Calculations on the (171) orthorhombic CuHf2Si4 surface (space group Cmcm) with r²SCAN yield a surface energy of 1.79 J/m2.